DFT results

Q: What does rev-vdW-DF2 give for SiHCl$_{3}$* on NbSi$_{2}$(10$\bar{1}$2) (Si-terminated) with 9.1 Cl per nm² pre-adsorbed (surface cell area 1.53 nm²) (remark: the surface itself rearranges; the layer rearranges into a lower form than its reference; an adsorbed state may be short-lived; the layer has a lower arrangement that the search missed; the search may have missed a lower arrangement of the layer; may include a further rebuilding of the surface)?
A: The largest Cl-Si bond length inside the adsorbate is 2.05 angstrom and the Si–H bond length in the adsorbate is 1.47 angstrom.